Computed values

[r2SCAN] Y2ScTe4 (C2/m): minimum plasma energy over polarizations = 2.38 eV, ω_p,mid/ω_p,max (principal values) = 0.87, flat-surface solar absorptance = 70 %, T_vis (daylight, 200 nm thick film) = 3 %, quasi-static Q_LSPR (−ε_1/ε_2) at 555 nm = 0.00, reflectance at 555 nm = 30 %
[PBEsol] Sc2Sn5 intermetallic (Pmmn), wavelength: 633, thickness: 10: minimum plasma energy over polarizations = 2.88 eV, ω_p,mid/ω_p,max (principal values) = 0.95, reflectance at 633 nm = 66 %, quasi-static Q_LSPR (−ε_1/ε_2) at 633 nm = 0.43, lightness index L* = 83, redness (a*) = 2
[PBEsol] Sc2CoIn intermetallic (P4/mmm), wavelength: 633, thickness: 10: minimum plasma energy over polarizations = 4.00 eV, ω_p,mid/ω_p,max (principal values) = 1, reflectance at 633 nm = 47 %, quasi-static Q_LSPR (−ε_1/ε_2) at 633 nm = 0.00, lightness index L* = 76, redness (a*) = -2
[r2SCAN] Y3SnN (Pm-3m): minimum plasma energy over polarizations = 4.18 eV, ω_p,mid/ω_p,max (principal values) = 1, flat-surface solar absorptance = 52 %, T_vis (daylight, 200 nm thick film) = 0.00 %, quasi-static Q_LSPR (−ε_1/ε_2) at 555 nm = 0.00, reflectance at 555 nm = 25 %